First-principles data

[harmonic transition-state theory on optB88-vdW//rev-vdW-DF2] the reaction TiCpCl3* + H* → TiCl3* + CpH* on N/Ti-terminated TiN(100) (remark: the same calculation in rev-vdW-DF2 missed its lab check on barriers; the saddle is only one stage's, and another may be higher; a lower minimum lies just before the saddle; DFT didn't follow the whole path): log10 of the site-normalized forward rate constant in s⁻¹ at unit coverages, 200 °C = 10.5, log10 of the site-normalized forward rate constant in s⁻¹ at unit coverages, 300 °C = 10.7, log10 of the site-normalized forward rate constant in s⁻¹ at unit coverages, 400 °C = 10.9
[harmonic transition-state theory on optB88-vdW//rev-vdW-DF2] *RuCl2(CO) → *RuCl(CO) + *Cl over Ru(0001) (remark: the same calculation in rev-vdW-DF2 missed its lab check on barriers; the saddle is mainly another motion than the bond's breaking): log10 k_fwd (s⁻¹) at 200 °C = 12.1, log10 k_fwd (s⁻¹) at 300 °C = 12.2, log10 k_fwd (s⁻¹) at 400 °C = 12.3, log10 of the backward rate constant in site⁻¹ s⁻¹ at 300 °C and unit coverages = 5.5
[harmonic transition-state theory on optB88-vdW//rev-vdW-DF2] CH3C(ads) → CH2C(ads) + H(ads) on NiSi(111) with mixed Ni/Si termination (remark: the same calculation in rev-vdW-DF2 missed its lab check on barriers): log10 k_fwd (s⁻¹) at 200 °C = 4.2, log10 k_fwd (s⁻¹) at 300 °C = 5.6, log10 k_fwd (s⁻¹) at 400 °C = 6.7, log10 of the backward rate constant in site⁻¹ s⁻¹ at 300 °C and unit coverages = 3.4
[harmonic transition-state theory on optB88-vdW//rev-vdW-DF2] the reaction CO* → C* + O* on Rh(111) (remark: the same calculation in rev-vdW-DF2 missed its lab check on barriers): log10 k_fwd (s⁻¹) at 200 °C = -17.3, log10 k_fwd (s⁻¹) at 300 °C = -12.2, log10 k_fwd (s⁻¹) at 400 °C = -8.5, log10 of the backward rate constant in site⁻¹ s⁻¹ at 300 °C and unit coverages = -2.7, log₁₀ of the surface reaction probability per collision from the gas phase at 300 °C = -11.1
[harmonic transition-state theory on rev-vdW-DF2] the reaction CH3Cl* → CH3* + Cl* on Si-terminated ZrSi2(021) (axes c < a < b) (remark: this method missed its lab check on barriers): log10 k_fwd (s⁻¹) at 200 °C = 9.4, log10 k_fwd (s⁻¹) at 300 °C = 10.2, log10 k_fwd (s⁻¹) at 400 °C = 10.8, log10 of the backward rate constant in site⁻¹ s⁻¹ at 300 °C and unit coverages = -10.5, log₁₀ of the surface reaction probability per collision from the gas phase at 300 °C = -1.5
[harmonic transition-state theory on r²SCAN+rVV10//rev-vdW-DF2] reaction AlCpCl* → AlCl* + (Cp)* on Al-terminated RuAl(100) (remark: the same calculation in rev-vdW-DF2 missed its lab check on barriers; no saddle, and the path may rise further): log10 k_fwd (s⁻¹) at 200 °C = 5.4, log10 k_fwd (s⁻¹) at 300 °C = 6.5, log10 k_fwd (s⁻¹) at 400 °C = 7.3, log10 of the backward rate constant in site⁻¹ s⁻¹ at 300 °C and unit coverages = 9.4
[harmonic transition-state theory on rev-vdW-DF2] C2H2* → 2 CH* on Co(0001) (remark: this method missed its lab check on barriers): log10 k_fwd (s⁻¹) at 200 °C = 0.8, log10 k_fwd (s⁻¹) at 300 °C = 3.0, log10 k_fwd (s⁻¹) at 400 °C = 4.5, log10 of the backward rate constant in site⁻¹ s⁻¹ at 300 °C and unit coverages = 6.5, log₁₀ of the surface reaction probability per collision from the gas phase at 300 °C = 0.0
[harmonic transition-state theory on optB88-vdW//rev-vdW-DF2] the reaction CH2CC* → CHCC* + H* on Si-terminated C49-TiSi2(021) (axes a < c < b) (remark: the same calculation in rev-vdW-DF2 missed its lab check on barriers): log10 k_fwd (s⁻¹) at 200 °C = 4.2, log10 k_fwd (s⁻¹) at 300 °C = 5.7, log10 k_fwd (s⁻¹) at 400 °C = 6.8, log10 of the backward rate constant in site⁻¹ s⁻¹ at 300 °C and unit coverages = 3.5
[harmonic transition-state theory on optB88-vdW//rev-vdW-DF2] the reaction CCO* → C2* + O* on Ni(111) (remark: the same calculation in rev-vdW-DF2 missed its lab check on barriers): log10 k_fwd (s⁻¹) at 200 °C = -12.4, log10 k_fwd (s⁻¹) at 300 °C = -8.2, log10 k_fwd (s⁻¹) at 400 °C = -5.2, log10 of the backward rate constant in site⁻¹ s⁻¹ at 300 °C and unit coverages = -2.1
[harmonic transition-state theory on rev-vdW-DF2] the reaction MoI2* + H* → MoI* + HI* on Mo/N-terminated β-Mo2N(001) (remark: this method missed its lab check on barriers; the program warned about an electronic state; probably too high; only an estimate, as no saddle converged): log10 of the site-normalized forward rate constant in s⁻¹ at unit coverages, 200 °C = -10.0, log10 of the site-normalized forward rate constant in s⁻¹ at unit coverages, 300 °C = -5.8, log10 of the site-normalized forward rate constant in s⁻¹ at unit coverages, 400 °C = -2.8
[harmonic transition-state theory on r²SCAN+rVV10//rev-vdW-DF2] surface reaction CH2NH2(a) → CH2NH(a) + H(a) on the Si termination of HfSi(210) (unit cell axes b < c < a) (remark: the same calculation in rev-vdW-DF2 missed its lab check on barriers): log10 k_fwd (s⁻¹) at 200 °C = 2.5, log10 k_fwd (s⁻¹) at 300 °C = 4.3, log10 k_fwd (s⁻¹) at 400 °C = 5.6, log10 of the backward rate constant in site⁻¹ s⁻¹ at 300 °C and unit coverages = 2.0
[harmonic transition-state theory on rev-vdW-DF2] splitting of CHC(O)O* into co-products CO2* and CH* on the (111) face of copper (remark: this method missed its lab check on barriers): log10 k_fwd (s⁻¹) at 200 °C = 5.8, log10 k_fwd (s⁻¹) at 300 °C = 7.2, log10 k_fwd (s⁻¹) at 400 °C = 8.2, log10 of the backward rate constant in site⁻¹ s⁻¹ at 300 °C and unit coverages = 5.2